DFT results

amorphous SiO₂ network, one Ar atom, at one cell's bottleneck, in a ring of 8 Si and 8 O atoms, centred 2.03 Å from the nearest atom of the undisturbed glass, closest contact Ar to O 2.62 Å by rev-vdW-DF2 on r2SCAN+rVV10 geometries (remark: not checked against measurements; a learned potential made the glass) -> overall permeation barrier along the optimal minimum-energy path (MEP) through the glass, referenced to the isolated gas species 1.30 eV, diffusion energy barrier ΔE_diff (top of the easiest pathway through the glass, with the lowest-energy site as zero) 1.54 eV